formula, symmetry, system, functional, result
PtNiSe₄, "P2/m, No. 10", keeping the PtNiS₄ lattice, OFR2, calculated energy band gap 0.0 eV
ordered Ga₀.₅Al₀.₅Bi, "I4̄2d, No. 122", -, PET-OMat-S (machine-learned potential), G_Hill 20.86 GPa; isotropic Young's modulus in the Voigt–Reuss–Hill (VRH) scheme 52.29 GPa; elastic stiffness c11 54.22 GPa; elastic stiffness c12 25.84 GPa; elastic stiffness c13 25.86 GPa; elastic stiffness c33 54.44 GPa
CsLiSe, "P6̄m2, No. 187", -, PBEsol, static εr 9
Ag₃SeF, "R3, No. 146", -, PBEsol, lowest Γ-point phonon frequency excluding acoustic modes (imaginary reported as negative) 57.86 cm⁻¹